Simulation summary

Calculations on Ge1 La7 P5 in Cmcm, No. 63 with r²SCAN+rVV10 yield a shear modulus of 35 GPa and a Young's modulus of 90 GPa. With r²SCAN, we obtain for Co5 Si3 in P63/mcm, No. 193 a shear modulus of 88 GPa and a Young's modulus of 231 GPa. With r²SCAN+rVV10, we obtain for Cs2Pd3Bi2 in C2/m a shear modulus of 11 GPa and a Young's modulus of 30 GPa. Calculations on Hf2 O1 Zr1 in Cc, No. 9 with LDA yield a shear modulus of 76 GPa and a Young's modulus of 198 GPa. Calculations on Au4 Ga7 Y3 in C2/m, No. 12 with r²SCAN yield a shear modulus of 47 GPa and a Young's modulus of 122 GPa. With r²SCAN+rVV10, we obtain for CuInSnS4 in Imma a shear modulus of 36 GPa and a Young's modulus of 94 GPa. Calculations on K5 Te3 in I4/m, No. 87 with r²SCAN+rVV10 yield a shear modulus of 11 GPa and a Young's modulus of 28 GPa. Calculations on Ba1 Ni2 P2 in I4/mmm, No. 139 with r²SCAN yield a shear modulus of 41 GPa and a Young's modulus of 105 GPa. Calculations on pyrite-type CdS2 in Pa-3, No. 205 with r²SCAN yield a shear modulus of 26 GPa and a Young's modulus of 70 GPa. Calculations on CeSnPN in R-3m with r²SCAN+rVV10 yield a shear modulus of 33 GPa and a Young's modulus of 84 GPa. With r²SCAN+rVV10, we obtain for Ca3MgSe4 in P4/mmm a shear modulus of 38 GPa and a Young's modulus of 94 GPa. Calculations on stillwellite-type BaBAsO5 with r²SCAN yield a shear modulus of 44 GPa and a Young's modulus of 113 GPa.